formula, space group, method, electron density-of-states effective mass [m₀], effective DOS Nc (T = 300 K) [cm⁻³], energy of the next conduction band above the lowest one [eV], valence-band hole effective mass [m₀], hole DOS mass mdh [m₀], effective DOS Nv (T = 300 K) [cm⁻³]
C6H7AuN4, P-1, r²SCAN+rVV10, 3.8, 1.8e+20, 0.55, 3.8, 5.6, 3.4e+20